{"formula": "the reaction cyclo[CCCH2CH2CCHCH2CH]* → cyclo[CCCH2CH2CCCH2CH]* + H* on Ru(0001)", "xc": "RPBE//rev-vdW-DF2", "remark": "not checked against measurements", "reaction energy (each species adsorbed separately) [eV]": -0.32}